According to DFT-PBEsol, the band of the scissor of CH2 bonded to C and N (mixed with the antisymmetric deformation of CH3 bonded to C; antisymmetric deformation of CH3 bonded to N; the lower in wavenumber of 2 such; one mode per cell) at the reacting site before the step O-H* + (O)2Hf(NEtMe)2* → (O)3Hf(NEtMe)* + HNEtMe (earlier: Hf(NEtMe)4 binds at O-H and loses NEtMe as HNEtMe, then the grafted group loses NEtMe as HNEtMe to another O-H) on amorphous SiO2 with 4.1 OH per nm² (1.5 nm² cell) (remark: such values missed their lab check in r2SCAN+rVV10; one small patch, and a learned potential made the glass) has a harmonic wavenumber of 1399 cm-1.